Calculated properties

| compound | system | functional | remark | result |
|---|---|---|---|---|
| rock-salt MgO with 2 Al for Mg and 2 Li for Mg in 16 formula units | lowest arrangement found, stress-free, space group P4/mmm, pseudocubic axes a ≤ b ≤ c, single domain at 0 K and fixed strain | GGA-PBEsol | not checked against measurements; r2SCAN+rVV10 misses the rise in permittivity seen in real (Be,Mg)O films | permittivity between fields of ±1 MV/cm (along a) 17.1; polarization induced by 1 MV/cm (along a) 1.43 μC/cm²; energy density stored at 1 MV/cm (along a) 0.71 J/cm³ |
| dysprosium- and tantalum-doped TiO2 anatase (1 Dy and 1 Ta in place of titanium in 16 formula units) | stress-free P1 cell, most stable atomic arrangement found, axes from the ideal anatase lattice (a ≤ b), evaluated for a single domain at 0 K with strain clamped | r2SCAN+rVV10 with PBEsol's Born charges and ε∞ | this method missed its lab check; seems to include a switch that may be irreversible; the cell is polar, so this may be a frozen ferroelectric's response | permittivity between fields of ±1 MV/cm (along b) 79.6; polarization induced by 1 MV/cm (along b, in the stiffer sense) 4.87 μC/cm²; energy density stored at 1 MV/cm (along b, in the stiffer sense) 2.39 J/cm³; polarization induced by 1 MV/cm (along b, in the softer sense) 9.06 μC/cm²; energy density stored at 1 MV/cm (along b, in the softer sense) 2.77 J/cm³ |
| rutile TiO2 codoped with 2 Y_Ti and 1 W_Ti per 16 f.u. | lowest-energy arrangement identified, unstressed, P1, a ≤ b in the ideal rutile setting, single-domain constant-strain response at 0 K | r2SCAN+rVV10 with PBEsol's Born charges and ε∞ | this method missed its lab check; the rutile cell can't hold a distortion that may lower it; the cell is polar, so this may be a frozen ferroelectric's response; undoped rutile TiO2 comes out much too soft | permittivity between fields of ±1 MV/cm (along b) 165; polarization induced by 1 MV/cm (along b, in the stiffer sense) 11.15 μC/cm²; energy density stored at 1 MV/cm (along b, in the stiffer sense) 5.55 J/cm³; polarization induced by 1 MV/cm (along b, in the softer sense) 17.82 μC/cm²; energy density stored at 1 MV/cm (along b, in the softer sense) 9.95 J/cm³ |
| Sr-doped rock-salt CaO (2 Sr replacing Ca in 16 formula units) | one quasi-random cell, stress-free, space group Fmmm, pseudocubic axes a ≤ b ≤ c, single domain at 0 K and fixed strain | r2SCAN+rVV10 with PBEsol's Born charges and ε∞ | not checked against measurements | permittivity between fields of ±1 MV/cm (along c) 15.4; polarization induced by 1 MV/cm (along c) 1.27 μC/cm²; energy density stored at 1 MV/cm (along c) 0.64 J/cm³ |
| (Ta, N) co-substituted perovskite SrZrO3 (1 Ta on Zr sites and 1 N on O sites per 8 formula units) | most stable configuration found, fully relaxed, P1 symmetry, pseudocubic a ≤ b ≤ c, clamped single-domain values at 0 K | DFT-LDA | not checked against measurements; the cell is polar, so this may be a frozen ferroelectric's response | permittivity between fields of ±1 MV/cm (along a) 38.1; polarization induced by 1 MV/cm (along a, in the stiffer sense) 3.27 μC/cm²; energy density stored at 1 MV/cm (along a, in the stiffer sense) 1.64 J/cm³; polarization induced by 1 MV/cm (along a, in the softer sense) 3.29 μC/cm²; energy density stored at 1 MV/cm (along a, in the softer sense) 1.64 J/cm³ |
| superlattice of alternating (001) layers of perovskite SrTiO3 and SrHfO3 | 3+1 cation planes per period, relaxed, P1c1, pseudocubic a ≤ b, single-domain at 0 K, no strain relaxation under field | GGA-PBEsol | the same calculation in r2SCAN+rVV10 missed its lab check; functionals disagree on how polar it is; the cell is polar, so this may be a frozen ferroelectric's response; its symmetry isn't settled; omits the quantum motion that keeps real SrTiO3 non-polar | permittivity between fields of ±1 MV/cm (normal to the layers) 84.4; polarization induced by 1 MV/cm (normal to the layers, in the stiffer sense) 7.23 μC/cm²; energy density stored at 1 MV/cm (normal to the layers, in the stiffer sense) 3.54 J/cm³; polarization induced by 1 MV/cm (normal to the layers, in the softer sense) 7.54 μC/cm²; energy density stored at 1 MV/cm (normal to the layers, in the softer sense) 3.74 J/cm³ |
| (110) MgO/ZnO superlattice in the rock-salt structure | 2 and 1 cation planes in turn, stress-free, space group Immm, pseudocubic axes a ≤ b, single domain at 0 K and fixed strain | DFT-LDA | not checked against measurements; r2SCAN+rVV10 misses the rise in permittivity seen in real (Be,Mg)O films | permittivity between fields of ±1 MV/cm (normal to the layers) 12.2; polarization induced by 1 MV/cm (normal to the layers) 0.99 μC/cm²; energy density stored at 1 MV/cm (normal to the layers) 0.50 J/cm³ |
| Mg-substituted perovskite BaZrO3 (1 Mg on Ba sites per 8 formula units) | stress-free, space group Amm2, pseudocubic axes a ≤ b ≤ c, single domain at 0 K and fixed strain | r2SCAN+rVV10 with PBEsol's Born charges and ε∞ | not checked against measurements; the cell is polar, so this may be a frozen ferroelectric's response | permittivity between fields of ±1 MV/cm (along a) 33.8; polarization induced by 1 MV/cm (along a) 2.90 μC/cm²; energy density stored at 1 MV/cm (along a) 1.44 J/cm³ |
| Be-doped rock-salt MgO (6 Be replacing Mg in 16 formula units) | 1 SQS cell, unstressed, sp. gr. P1, apc ≤ bpc ≤ cpc, monodomain, 0 K, const. strain | DFT-LDA | not checked against measurements; the rock-salt cell is probably only metastable; the rock-salt cell is far from its ideal form; r2SCAN+rVV10 misses the rise in permittivity seen in real (Be,Mg)O films | permittivity between fields of ±1 MV/cm (along b) 14.6; polarization induced by 1 MV/cm (along b, in the stiffer sense) 1.19 μC/cm²; energy density stored at 1 MV/cm (along b, in the stiffer sense) 0.59 J/cm³; polarization induced by 1 MV/cm (along b, in the softer sense) 1.22 μC/cm²; energy density stored at 1 MV/cm (along b, in the softer sense) 0.61 J/cm³ |